Simulation summary

r²SCAN with a full core hole gives a hydroxyl's O at interstitial H (charge +1) in low-density amorphous InGaZnO<sub>4</sub> (4.75 g/cm³) (remark: such values missed their lab check; a learned potential made the glass; some sites aren't minima in HSE06; some sites include a lasting rearrangement of the glass) a 3-site average of the K-edge NEXAFS centroid shift for O bonded to 2 In and 1 Ga, with respect to the same atom in the defect-free cell of 1.09 eV, a site-matched ΔE<sub>c</sub> of the O K edge relative to the pristine host, averaged over 3 sites bonded to 3 In of 0.99 eV, a 3-site average of the K-edge NEXAFS centroid shift for O bonded to 1 In and 1 Ga, with respect to the same atom in the defect-free cell of 0.92 eV, a per-atom defect-induced shift of the O K-edge centroid, averaged over the 4 O sites coordinated by 1 In, 1 Ga and 1 Zn of 0.77 eV and a 7-site average of the K-edge NEXAFS centroid shift for O bonded to 1 In and 2 Zn, with respect to the same atom in the defect-free cell of 0.84 eV.
r2SCAN meta-GGA predicts that an In atom (bonded to 6 O; 3.34 Å from the defect) at interstitial H (charge -1; as a hydroxyl; nearest metals In at 2.4 Å, In at 2.7 Å, In at 2.7 Å, In at 3.3 Å and In at 3.4 Å) in amorphous In-Zn-O with In:Zn = 2:1 (remark: not checked against measurements; a learned potential made the glass; it may ionize in a larger cell; metals trap two of the electrons, and in HSE06 such forms are almost never as stable as charge +1; without the cell's charged background, about 0.2 eV higher per unit of positive charge; with the core hole its sign may differ) has an In 1s BE shift (initial state only) vs. mean In BE of the defect-free film of 0.11 eV and an initial-state indium 1s core-electron binding energy minus that of the same atom without the defect of 0.12 eV.
PBEsol ΔSCF on r²SCAN+rVV10 geometries predicts that a surface Ta atom (bonded to 5 N, and to Sn of the adsorbate; 0.7 Å below the adsorbate-free surface's top heavy atom) beside reacted Sn(NMe2)4 (split into C6H18N3Sn (on Ta) and C2H6N (on Ta)) on bare cubic TaN(100), distorted (coverage 0.65 per nm²) (remark: its lab check passed, but had no case like this; the thin slab distorts; the surface is metastable, as it has a lower form; the slab is probably too thin, so it may be 0.4 eV off; other products may be lower) has a Ta 4f7/2 binding energy shift relative to the substrate peak of -0.28 eV.
LAK on r²SCAN geometries predicts that a Ga atom (bonded to 4 O; 3.82 Å from the defect) at an O vacancy (charge 0; the missing O was bonded to 3 Ga; nearest metals Ga at 1.2 Å, Ga at 1.7 Å, Ga at 3.0 Å, Zn at 3.1 Å and Ga at 3.5 Å) in amorphous In-Ga-Zn oxide (In:Ga:Zn = 1:4:1) (remark: such values missed their lab check; a learned potential made the glass) has a quadrupole interaction constant C_Q of the ⁷¹Ga nucleus of 20.6 MHz.
BEEF-vdW on rescaled rev-vdW-DF2 geometries gives Ir in place of one W atom 1.5 Å below the W(100) surface (remark: the same calculation in rev-vdW-DF2 missed its lab check on pure metals) an Ir_W defect formation energy with chemical potentials from solid Ir and solid W of 0.39 eV and a solute segregation energy (zero at the corresponding site 4.6 Å deep, negative where this site is more stable) of -0.14 eV.
DFT (PBEsol) gives one Sb adatom at the A step of Cu(111), the step with a square microfacet (remark: not checked against measurements) an adatom binding energy at the foot of the step, relative to the free atom (negative if bound) of -4.510 eV.
rev-vdW-DF2 gives WBr on the Si-precovered (14.5 atoms nm⁻²), Si-terminated tetragonal WSi<sub>2</sub>(112) surface (A = 1.24 nm²) (remark: the surface itself rearranges; the layer rearranges into a lower form than its reference; the search may have missed a lower arrangement of the layer) a sum of net atomic Bader charges over the adsorbate of -0.03 e, a ΔΦ<sub>ads</sub> of 0.16 eV and a harmonic ν<sub>max</sub> of the adsorbate of 227 1/cm.
r²SCAN+rVV10 predicts that a C atom (in a molecule with no bond to the surface; bonded to 2 H and 2 C; one of 2 alike) of intact adsorbed (benzene)(1,3-cyclohexadiene)ruthenium on surface-hydroxylated (0001) α-Al<sub>2</sub>O<sub>3</sub> (areal density of bridging OH = 15.3 nm⁻²) (adsorbed at an areal density of 0.73/nm²) has a length of the shortest carbon–hydrogen bond of 1.09 angstrom, a longest C–H bond of 1.10 angstrom, a minimum C–C bond length of 1.52 angstrom, a largest bonded C–C distance of 1.53 angstrom and a vertical distance above the highest heavy atom of the adsorbate-free surface of 5.3 angstrom.